DFT results

Ba2Zn4Ga3Ge (space group C222), Cd substituting for Ga (5-fold site), 1 in 9
functional: PET-OMAD-S (machine-learned potential)
substitution energy E_sub: 0.3 eV

Mg5Ni (space group P-62m), Pt substituting for Ni, 1 in 6
functional: PET-OMat-S (machine-learned potential)
substitution energy E_sub: -1.9 eV